Computed values

Formula  Case  Functional  Remark  Isotropic ¹¹⁵In hyperfine coupling a [MHz]  Axial ¹¹⁵In hyperfine coupling b (A∥ = a + 2b) [MHz]
c-In₂O₃  point defect Tc_{In}, charge +1, spin 3/2, on the In site with 6 O at a mean 2.18 Å, about S6 symmetry, nucleus: In with 6 O at 2.12 to 2.27 Å, 3.35 Å from the atom with the most spin, mean of 6 alike  r2SCAN on HSE06 geometries  the isotropic part lacks core polarization  79.7  2.00